Simulation summary

Compound; Theory; Elastic constant (C46) [GPa]
monoclinic cerium orthotantalate; r2SCAN+U; -5.9